First-principles data

crystal; space group; case; method; μ(La) at the transition state [μ_B]; saddle-point relaxation volume [Å³]; minimum La-Sc distance at the transition state [Å]; minimum La-Al distance at the transition state [Å]
ScAl3; Pm-3m; vacancy-assisted lanthanum migration, Al-site substitutional–vacancy pair, vacancy also on the Al site; DFT-r2SCAN; 0.0; 27.2; 2.87; 2.90